corundum V2O3 [R-3c], fluorine dopant on an oxygen site, 1-in-24 replacement
functional: AM05
remark: doubtful: it includes the strain energy of another functional's geometry
substitution energy E_sub: 0.8 eV

Mg4ZnO5 [R-3m], Au substituting for Mg (site 2 of 2), 1 in 16
functional: PBE
substitution energy E_sub: 7.5 eV

PbFBr [P4/nmm], iodine dopant on a bromine site, 1-in-8 replacement
functional: PET-OMat-S+D3(BJ) (machine-learned potential)
substitution energy E_sub: 0.6 eV

InGa5N6 [R3], silicon dopant on a gallium site (site 3 of 3), 1-in-10 replacement
functional: PBEsol
substitution energy E_sub: -0.3 eV

TiMoTe4 [P-6m2], antimony dopant on a molybdenum site, 1-in-4 replacement
functional: PET-OMat-S (machine-learned potential)
remark: doubtful: it includes the strain energy of another functional's geometry
substitution energy E_sub: 2.4 eV

Pd2Si [P31m], aluminum dopant on a silicon site (site 2 of 2), 1-in-9 replacement
functional: r2SCAN+rVV10
remark: doubtful: it includes the strain energy of another functional's geometry
substitution energy E_sub: 0.0 eV

Zr3O [P6322], nitrogen dopant on an oxygen site, 1-in-6 replacement
functional: PBEsol
substitution energy E_sub: 1.7 eV

InAl2Sb3 [P1], germanium dopant on an aluminum site (site 4 of 4), 1-in-8 replacement
functional: PET-MAD-S 1.6 (machine-learned potential)
substitution energy E_sub: 1.0 eV

Ge3Si3N8 [C2], Ga substituting for Si (site 2 of 2), 1 in 6
functional: r2SCAN+D3(BJ)
remark: doubtful: it includes the strain energy of another functional's geometry
substitution energy E_sub: 3.0 eV

TaWSe4 [P-6m2], niobium dopant on a tantalum site, 1-in-4 replacement
functional: RPBE
remark: doubtful: it includes the strain energy of another functional's geometry
substitution energy E_sub: -0.2 eV

GaSc3O6 [R-3], Pb substituting for Sc (site 1 of 2), 1 in 12
functional: AM05
remark: doubtful: it includes the strain energy of another functional's geometry
substitution energy E_sub: 7.5 eV

Ni4AuCuSn2 [R-3m], aluminum dopant on a nickel site (next to 3 Au, 1 Cu, 6 Ni and 4 Sn), 1-in-16 replacement
functional: PBEsol
substitution energy E_sub: 0.2 eV

GeC3O8 [C2], boron dopant on a carbon site (site 2 of 2), 1-in-6 replacement
functional: LDA
remark: doubtful: it includes the strain energy of another functional's geometry
substitution energy E_sub: -2.7 eV

MoSn3S8 [R-3m], antimony dopant on a sulfur site (next to 3 Sn), 1-in-16 replacement
functional: PBE
substitution energy E_sub: -0.4 eV

Hf2S [P63/mmc], nitrogen dopant on a sulfur site, 1-in-8 replacement
functional: SevenNet-l3i5 (machine-learned potential)
substitution energy E_sub: 1.3 eV

Cd3ZnSe4 [P-43m], arsenic dopant on a selenium site, 1-in-16 replacement
functional: PET-OMat-S (machine-learned potential)
substitution energy E_sub: 1.6 eV

orthorhombic BaH2, strontium dopant on a barium site, 1-in-8 replacement
functional: LDA
substitution energy E_sub: -0.1 eV

Pt [Fm-3m], substitutional palladium, 1-in-27 replacement
functional: LDA
remark: doubtful: it includes the strain energy of another functional's geometry
substitution energy E_sub: -0.1 eV

W2MoN3 [P-6m2], tantalum dopant on a tungsten site, 1-in-8 replacement
functional: r2SCAN
substitution energy E_sub: -2.6 eV

In2NP [R3m], C substituting for N, 1 in 7
functional: r2SCAN
substitution energy E_sub: 1.8 eV

Li6CdZn [R-3m], gold dopant on a lithium site (next to 1 Cd, 10 Li and 3 Zn), 1-in-24 replacement
functional: PBEsol
substitution energy E_sub: -1.3 eV

Ge5Si [R3], arsenic dopant on a silicon site (site 2 of 2), 1-in-4 replacement
functional: PET-OMAD-S (machine-learned potential)
substitution energy E_sub: 0.4 eV

GeSi2N4 [Imma], aluminum dopant on a germanium site, 1-in-4 replacement
functional: optB88-vdW
remark: doubtful: it includes the strain energy of another functional's geometry
substitution energy E_sub: -2.3 eV

ZnSiP2 [R3m], germanium dopant on a phosphorus site (next to 1 Si and 3 Zn), 1-in-14 replacement
functional: PBEsol
substitution energy E_sub: 1.7 eV